r2SCAN meta-GGA predicts that interstitial helium ($\mathrm{He_{i}}$) diffusion in corundum aluminum(III) oxide (net charge 0) has an E$_{m}$ (3D) of 2.35 eV. r2SCAN meta-GGA gives interstitial beryllium ($\mathrm{Be_{i}}$) diffusion in 3C-carborundum (doubly positive) an E$_{m}$ (3D) of 2.61 eV. HSE06 hybrid DFT predicts that interstitial phosphorus ($\mathrm{P_{i}}$) diffusion in monoclinic hafnium(IV) oxide (net charge +5) has a migration barrier in the (1 0 0) plane of 2.43 eV.